Compound, Theory, Result
NiO/MgO/Pd(100), VASP (PBE+U), E_vac − E_F 4.12 eV; ordering energy ΔE 63.2 meV; in-plane stress of the film -10.1 N/m; work of separation W_sep -0.567 J m⁻²
Ag(100)|MgO|NiO|NiO at +1% strain, VASP (PBE+U), E_vac − E_F 3.64 eV; ordering energy ΔE 47.3 meV; work of separation W_sep 0.382 J m⁻²